formula; symmetry; case; method; remark; result
Mo2N; I41/amd; Na migration by the interstitial mechanism; optB86b-vdW on r2SCAN geometries; "not checked against measurements; the host's order may not be its lowest; the perfect host can distort, which makes this less sure"; "migration energy for three-dimensional diffusion 0.62 eV; solution energy at the highest saddle point, relative to bulk Na 6.95 eV"
gas-phase dissociative electron attachment e⁻ + Hf(allyl)(NMe2)3 → Hf(allyl)(NMe2)2⁻ + NMe2; -; -; PBE0-D3(BJ)//ωB97X-D3(BJ); not checked against measurements; thermodynamic energy threshold E_thr at 0 K 3.00 eV
a Si dangling bond (backed by two O and one Si) near the interface of SiO2 on Si0.75Ge0.25(110) strained to Si; -; 1.4 Å into the amorphous SiO2 from interface 1, total charge 0, reaction: Si-H + HCl → Si-Cl + H2; r2SCAN meta-GGA; "one path at one site in one model; the products have a lower arrangement; not checked against measurements"; "activation energy for the reverse reaction, Ea,r 1.62 eV; EFS − EIS -0.36 eV"
zinc-blende gallium arsenide; -; Sn–vacancy complex (Sn_Ga–V_Ga), net spin moment: 2 μB for charge 0, 1 μB for charge -1; DD-r2SCAN; -; "ΔQ (0/-1) 3.20 amu^½ Å; largest atomic displacement between the 0 and -1 charge states 0.18 Å"
ZrO2:In (Pca2₁, 6.25% cation-site substitution, 1.56% of O sites vacant for charge balance); -; (111)-oriented film at +2% epitaxial strain, biaxial, one Zr30In2O63 special quasirandom structure, uniform switching through the t-phase; r2SCAN+rVV10; -; "mean anion displacement relative to the cations 0.497 Å; effective charge of an anion over its travel -1.96 e"
the reaction Mo(CH2CHCH2)Cp(CO)2* → Mo(CH2CHCH)Cp(CO)2* + H* on Mo(110) precovered with 4.6 O per nm²; -; 1.75 nm² cell; harmonic transition-state theory on rev-vdW-DF2; "this method missed its lab check on clean surfaces' barriers; any barrier to entering the layer is left out; may be too fast, as any rise to the separated fragments isn't counted"; log10(reaction probability per collision from the gas) at 300 °C, site blocking by the layer ignored 0.0
OH-terminated m-HfO2(-111) (terminal OH: 2.3 nm⁻², bridging OH: 2.3 nm⁻²); -; "O atom (in C6H14O3V; bonded to V) of the adsorbed product of the step O-H* + VO(OiPr)3 → O-VO(OiPr)2* + iPrOH, adsorption density 0.76 nm⁻²"; PBEsol ΔSCF on r2SCAN+rVV10 geometries; "its lab check passed, but had no case like this; the product may have lower forms"; "EB(O 1s) (adsorbate-free surface E_vac = 0, calibrated to one experimental line) 535.71 eV; ΔEB(O 1s) relative to the substrate line 0.36 eV"
product-side complex on the gas-phase ligand-exchange pathway from GaF3 + SiH2I2 to GaF2I + SiH2FI; -; in the singlet electronic state; PW6B95-D3(BJ)//ωB97X-D3(BJ); not checked against measurements; enthalpy change from the free reactants at 298 K -159.8 kJ mol⁻¹